With r2SCAN+rVV10, we obtain for a Mg atom (in C5H5Mg; bonded to 5 C, and to 2 Si of the surface) of the adsorbed product of the step MgCp2 → Mg(C5H5)* + C5H5* on unpassivated silicon (100) in the p(2×2) tilted-dimer structure (adsorption density 0.85 nm⁻²) (remark: the product may have lower forms) a shortest bond length Mg-C of 2.32 Å, a longest bond length Mg-C of 2.35 Å, a shortest bond length Mg-Si (to the surface) of 2.73 Å, a longest bond length Mg-Si (to the surface) of 2.75 Å and a height above the adsorbate-free surface's top heavy atom of 1.6 Å.